Calculated properties

Ag₂Au₂SnPbO₄ in C2, #5 / DD-r²SCANH / theoretical band gap 1.72 eV
CsRb3Te2 in P-4m2 / DFT-HSE06 / theoretical band gap 2.54 eV
InGa2Al3P6 in Pmm2, on the lattice of InGa2Al3As6 / DFT-r2SCAN / theoretical band gap 1.58 eV
Fe6SiGe2 in P-62m / HSE12 (remark: doubtful: it relaxed to a cell whose proportions differ from the given one's by over 8%) / theoretical band gap 0.00 eV
In₃BP₄ in P4̄m2, #115 / DD-RSH-CAM / theoretical band gap 0.87 eV
Ga₄AlBN₆ in R3, #146, +2% uniaxial strain along [0001] / DFT-HSE06 / theoretical band gap 3.86 eV
Ca₂Os₂Ge₂C in C2/m, #12, +2.4% shear strain between [010] and [001] / DFT-PBEsol / theoretical band gap 0.00 eV
BaBi₂S₄ in Cmcm, #63, on the lattice of SrBi2S4 / PBEsol+D3(BJ) / theoretical band gap 0.86 eV
Li2YSbSe4 in P2/m / DFT-HSE06 / theoretical band gap 1.60 eV
YZn₂Ga₂ in Fmmm, #69 / DFT-HSE06 / theoretical band gap 0.00 eV
RhPt in I41/amd / HISS / theoretical band gap 0.00 eV
Cs₃AgMoWO₈ in P3m1, #156 / DD-RSH-CAM / theoretical band gap 7.95 eV
Dy₂AsO₂ in I4/mmm, #139, on the lattice of Sc2AsO2 / mBEEF / theoretical band gap 0.00 eV
wolframite-type indium orthovanadate / GW (G₀W₀@r²SCAN) / theoretical band gap 3.00 eV
Hf₂MoN₃ in Immm, #71 / vdW-DF-C09 / theoretical band gap 0.00 eV
NbGaF6 in P312, +1.6% biaxial strain in the (0001) plane, other dimensions held / HSE03 / theoretical band gap 4.00 eV
BaSrPBr in R3m / DFT-PBEsol / theoretical band gap 1.50 eV
HfSeTe in C2/m, #12 / DFT-HSE06 / theoretical band gap 0.34 eV
Hf2CoCu in Fm-3m / DFT-PBEsol / theoretical band gap 0.00 eV
RbAgHfF₆ in P312, #149 / EV93 / theoretical band gap 3.68 eV
TiTa₂NbC₄ in P4/mmm, #123 / BLYP / theoretical band gap 0.00 eV
V2MoO8 in Cmm2, -2.25% uniaxial strain along [010] / DFT-HSE06 / theoretical band gap 2.35 eV
Mg4SnTe5 in Immm / DFT-HSE06 / theoretical band gap 0.19 eV
BaRhAu₂ in R3̄m, #166, on the lattice of BaRhCu2 / HSE03+SOC / theoretical band gap 0.00 eV
Ti3Bi in P63/mmc / DFT-PBEsol / theoretical band gap 0.00 eV [measured: Ti3Bi (phase not stated): band gap = 0 eV (a metal, no gap)]
TaTi₂W₂Mo in Amm2, #38 / DFT-r2SCAN / theoretical band gap 0.00 eV
K₂TeBr₄I₂ in I4/m, #87, -3% biaxial strain in the (001) plane / TPSSh / theoretical band gap 2.41 eV
NbGaN₂ in P3m1, #156 / HISS+SOC / theoretical band gap 0.00 eV
TiNbVW in F4̄3m, #216, -1.5% biaxial strain in the (001) plane / DFT-HSE06 / theoretical band gap 0.00 eV
Nb₃CoAl₃Ge₂ in P6̄2m, #189 / HSE12 / theoretical band gap 0.00 eV
ZnZr₃Ti₂ in P4/mmm, #123, on the lattice of MgZr3Ti2 / DFT-r2SCAN / theoretical band gap 0.00 eV
HfTiZnIn in P4mm, #99 / DFT-r2SCAN / theoretical band gap 0.00 eV